| formula | space group | case | method | remark | result |
|---|---|---|---|---|---|
| orthorhombic copper aluminum ditelluride (CuAlTe2) | Pna21 | H_{i} | r2SCAN, against HSE06's band edges | - | EC − ED 1.65 eV; acceptor ionization energy ΔEA from the valence band edge 0.50 eV; deepest defect energy level (above the VBM or below the CBM, whichever is closer) 0.50 eV; formation energy of H_i⁺ at the VBM 1.34 eV |
| LaY2O4 | R-3m | - | r2SCAN+rVV10 | - | ΔHf -3.60 eV/atom |
| CuMg2O3 | C2/m | - | HSE06 | - | V/N 9.4 Å³ per atom |
| monoclinic Ti7PdGe16O48 | P2 | start: r²SCAN | GW (G₀W₀@r2SCAN) | - | calculated electronic band gap 4.06 eV |
| triclinic NaKSi4O9 | P-1 | - | r2SCAN | - | ΔHf -2.83 eV/atom |
| (10-10) hexagonal Sc2AsS surface | P63/mmc | - | r2SCAN | - | adsorption energy of intact NH3 (r²SCAN) -1.20 eV |
| Mo3NH3 | R-3m | (0001) surface | RPBE | - | hydrogen adsorption energy calculated with the RPBE functional -0.96 eV; ΔE_ads(OH) at the RPBE level 0.96 eV; RPBE-calculated ΔE_ads(H) − ΔE_ads(OH) -1.92 eV |
| Yb3InO | Pm-3m | - | revTPSS | - | net magnetization 0.18 μB/atom |
| cubic AgCu4Hf | F-43m | - | r2SCAN | - | bulk modulus 159 GPa |
| (100) orthorhombic CuAsTe surface | Pnma | - | RPBE | on (100), next to As, Cu and Te | RPBE dissociative adsorption energy of O2 (adjacent fragments) -0.81 eV |
| Lu8Hf3Se18 | C2 | element: Se | r2SCAN+D4 | - | surface selenium vacancy formation energy 4.19 eV |
| orthorhombic In3CdO5F | I212121 | - | r2SCAN+rVV10 | - | calculated electronic band gap 1.03 eV |
| orthorhombic Mo6IrScO16 | Immm | - | r2SCAN+U | - | shear modulus G 95 GPa; modulus of elasticity in tension 251 GPa |
| (10-10) hexagonal Re3B4 surface | P63/mmc | - | r2SCAN | - | surface energy σ 2.99 J/m2 |
| monoclinic Zr8Ga3Si5Te8 | Pm | - | r2SCAN | - | V/N 23.4 Å³ per atom |
| monoclinic Sn7Hf8CaS24 | Pm | - | r2SCAN+rVV10, with faces that a learned potential relaxed and DFT didn't | - | formation energy of a 5 nm nanoparticle from MLIP-relaxed slabs (no DFT relaxation) -1.306 eV/atom |
| (0001) rhombohedral Y3O3SeF surface | R-3m | - | r2SCAN+rVV10 | - | semilocal ionization energy 4.71 eV; electron affinity (semilocal DFT) 2.10 eV |
| triclinic BiY13BaK12S25 | P1 | - | r2SCAN | - | ΔHf -2.12 eV/atom |
| cubic Nb3Zr13N16 | Pm-3m | - | PBEsol | - | net magnetization 0.00 μB/atom |
| tetragonal NiBi2O6 | P42/mnm | - | r2SCAN+U | - | V/N 12.6 Å³ per atom |
| trigonal ScTe3 | P-3m1 | - | r2SCAN+D4 | - | bulk modulus 30 GPa |
| (001) triclinic Mn4HgY2Te4O24 surface | P-1 | on: cation | r2SCAN+U | - | energy of adsorption of H2O at a metal or metalloid ion site -1.27 eV; energy of adsorption of NH3 at a metal or metalloid ion site -2.01 eV; ΔΔE_ads(H2O − NH3) at a metal/metalloid ion site 0.74 eV |
| Co10Ge3Si7 | P21 | (100) surface | r2SCAN | on (100), next to Co | DFT-r2SCAN reaction barrier for H2O dissociation from the adsorbed molecular precursor 1.27 eV; DFT-r2SCAN reaction barrier for H2O dissociation starting from the free molecule and clean surface 0.64 eV; transition-state energy ETS for dissociative adsorption of H2O (r²SCAN) 0.64 eV |
| tetragonal FeTcTi2 | P4/mmm | - | r2SCAN | - | ΔHf -0.36 eV/atom |
| orthorhombic SnGe2S6 | Fdd2 | - | HSE06 | - | calculated electronic band gap 3.40 eV |
| Cs6Pb5GaBr18 | P-1 | (111) surface | r2SCAN+rVV10 | may be polar | surface energy σ 0.29 J/m2 |
| trigonal Tl4Zr5C4 | P-3m1 | - | r2SCAN | - | D_calc 9.13 g/cm³; energy relative to the most stable decomposition products 57 meV per atom; cohesive energy 5.82 eV/atom; density of states at the Fermi level 0.28 per eV per atom |
| (01-12) rhombohedral Cd4Ag15O20 surface | R3c | - | r2SCAN | - | surface energy σ 0.87 J/m2 |
| orthorhombic Cu3Li | Pmmn | - | r2SCAN | - | net magnetization 0.00 μB/atom |
| monoclinic MgRuS2O8 | C2/m | - | HSEsol | - | calculated direct band gap 3.47 eV; calculated E_gap with SO coupling 3.43 eV; D_calc 4.04 g/cm³; energy relative to the most stable decomposition products 47 meV per atom |
| monoclinic Cu3La4Ge2O6 | C2/m | - | r2SCAN | - | D_calc 6.84 g/cm³; energy relative to the most stable decomposition products 134 meV per atom; cohesive energy 5.80 eV/atom; density of states at the Fermi level 0.11 per eV per atom |
| tetragonal AuSrRbTe | P4/mmm | - | r2SCAN+rVV10 | - | D_calc 5.40 g/cm³; energy relative to the most stable decomposition products 219 meV per atom; cohesive energy 3.30 eV/atom |